Calculated properties

BaSrTi2O6 (P4mm) / WC / computed band-gap energy: 1.78 eV; vs experiment: Ba0.5Sr0.5TiO3 (alloy, Pm-3m): optical gap = 3.2 eV (film, spin-coated at 8000 rpm on Si, annealed at 850 C, Tauc plot from reflectance)
Ti5CN4 (I4/m) / DFT-PBE / DOS near EF (about ±0.2 eV): 0.398 states/eV per atom